First-principles data

crystal  space group  system  observed  method  result
Ta2SrSi4O14  Cmm2  -  -  r2SCAN  density 4.33 g/cm³; cohesive energy 6.73 eV/atom
Cs3Ge (cesium germanide)  I-43m  -  -  r2SCAN  volume 97 Å³/atom
manganese titanate-II  -  -  -  r²SCAN+U  lowest optical vibration at Γ 160 cm⁻¹
RbCoMnO4 (rubidium cobalt manganese oxide)  P21/m  temperature: 300  -  Boltzmann equation in r²SCAN+U  ratio of the lattice thermal conductivity in r2SCAN+U at 300 K in the best direction to that in the worst 9.4; mean width of the phonons, as a share of their frequency, in r2SCAN+U at 300 K 1.0 %; share of the lattice thermal conductivity that is tunnelling between modes at 300 K by the Boltzmann equation in r2SCAN+U 3.00 %
Nb3Sb2Te5  I-43m  -  -  r²SCAN with the gap of HSE06, with independent particles  film's extinction coefficient k at 365 nm 3.37; film's refractive index n at 365 nm 4.00
Ba2Sc2O7C  P-3m1  -  -  r2SCAN  volume 15 Å³/atom
ScSbS3  Pnma  -  -  r2SCAN  density 3.69 g/cm³; energy above competing phases 1 meV/atom; cohesive energy 4.34 eV/atom
RbBaSb  Pnma  (101) surface  -  r2SCAN  surface energy 0.3 J/m2
rutile-type iridium oxide  -  -  formation enthalpy -241.5 kJ/mol, or -0.8343 eV/atom (298 K)  HSE06  formation energy -0.8 eV/atom
Fe-Co compound Fe3Co4  P4/mmm  -  -  r2SCAN  formation energy -0.2 eV/atom
CoIrSb6  C2/m  -  -  r2SCAN  magnetic moment 0.0 μB/atom
LiMnAg  P4/nmm  -  -  r2SCAN  volume 16 Å³/atom
ScAlF6 (scandium aluminum fluoride)  R-3  temperature: 300, grain: 20  -  Boltzmann equation in r²SCAN  mean lattice thermal conductivity at 300 K by the Boltzmann equation in r2SCAN 5.54 W/(m K); lattice thermal conductivity in its worst direction at 300 K by the Boltzmann equation in r2SCAN 4.96 W/(m K); ratio of the best direction's lattice thermal conductivity to the worst's at 300 K by the Boltzmann equation in r2SCAN 1.35; mean width of the phonons, as a share of their frequency, at 300 K by the Boltzmann equation in r2SCAN 2.20 %; share of the lattice thermal conductivity that is tunnelling between modes at 300 K by the Boltzmann equation in r2SCAN 7.69 %; mean lattice thermal conductivity in r2SCAN at 300 K in grains of 20 nm 4 W/(m K)
NaBe4Al7O15 (sodium beryllium aluminum oxide)  R3m  temperature: 300, grain: 20  -  Boltzmann equation in PET-MAD, on a structure that the potential relaxed and DFT didn't  mean lattice thermal conductivity at 300 K by the Boltzmann equation in a learned potential 7.56 W/(m K); lattice thermal conductivity in its best direction at 300 K by the Boltzmann equation in a learned potential 9.97 W/(m K); lattice thermal conductivity in its worst direction at 300 K by the Boltzmann equation in a learned potential 2.75 W/(m K); ratio of the best direction's lattice thermal conductivity to the worst's at 300 K by the Boltzmann equation in a learned potential 3.62; mean lattice thermal conductivity with one isotope of each element at 300 K by the Boltzmann equation in a learned potential 7.57 W/(m K); mean width of the phonons, as a share of their frequency, at 300 K by the Boltzmann equation in a learned potential 1.31 %
LuCuO2 (lutetium copper oxide)  P63/mmc  -  -  r²SCAN+U  bulk modulus 134 GPa
ZrSn2O6 (zirconium tin oxide)  P42/mnm  temperature: 300  -  r2SCAN  lattice thermal conductivity in its best direction at 300 K by the Boltzmann equation in r2SCAN 29.62 W/(m K); mean lattice thermal conductivity with one isotope of each element at 300 K by the Boltzmann equation in r2SCAN 26.01 W/(m K); share of the heat-carrying phonons' scattering that is by four-phonon collisions at 300 K by the Boltzmann equation in r2SCAN 3.7 %; free path beyond which half of the heat is carried at 300 K by the Boltzmann equation in r2SCAN 79.4 nm; lattice thermal conductivity along a at 300 K by the Boltzmann equation in r2SCAN 22.77 W/(m K); lattice thermal conductivity along b at 300 K by the Boltzmann equation in r2SCAN 22.77 W/(m K)
WMo3N6  P63/mcm  (11-22) surface  -  r2SCAN  surface energy 2.4 J/m2
GeS  P21/m  -  GeS (Pnma): cohesive energy 715 kJ/mol (heats of formation); GeS (amorphous): density 3.31 g/cm³  r²SCAN+rVV10  density 4.16 g/cm³; energy above competing phases 32 meV/atom; cohesive energy 3.82 eV/atom
Hf3C2N  C2/m  (131) surface  -  r2SCAN  surface energy 1.8 J/m2
Ga2Fe6CuGe2Te6  P-3m1  double counting: fixed, bands: r2scan, kelvin: 600, wavelength: 5000  -  r²SCAN+DMFT at 600 K with no U on the anions and a fixed double counting, paramagnetic, from the conductivity under 0.5 eV  plasma energy of the conductivity under 0.5 eV by DMFT 2.38 eV
ordered MoGe0.75Si0.25  R3  -  -  r2SCAN  density 8.65 g/cm³; energy above competing phases 101 meV/atom; cohesive energy 4.99 eV/atom; states at Fermi level 0.66 per eV per atom
NiMnF6  R-3  temperature: 300  -  Boltzmann equation in PET-OMat, on a structure that the potential relaxed and DFT didn't  share of the lattice thermal conductivity that is tunnelling between modes at 300 K by the Boltzmann equation in a learned potential 4.24 %; share of the heat-carrying phonons' scattering that is by four-phonon collisions at 300 K by the Boltzmann equation in a learned potential 9.8 %; free path beyond which half of the heat is carried at 300 K by the Boltzmann equation in a learned potential 24.6 nm; lattice thermal conductivity along a at 300 K by the Boltzmann equation in a learned potential 5.60 W/(m K); lattice thermal conductivity along b at 300 K by the Boltzmann equation in a learned potential 5.60 W/(m K); lattice thermal conductivity along c at 300 K by the Boltzmann equation in a learned potential 8.24 W/(m K)
PtGa  P63/mmc  -  -  r2SCAN  volume 17 Å³/atom
ordered Mg0.5Zn0.5SiP2  P2221  -  -  an optimally tuned hybrid with spin-orbit coupling  calculated band gap 2.2 eV